the gas-phase dissociation CHFI2 → CFI2 + H; B2GP-PLYP-D3(BJ)//ωB97X-D3(BJ) (remark: not checked against measurements); bond dissociation energy at 0 K 3.92 eV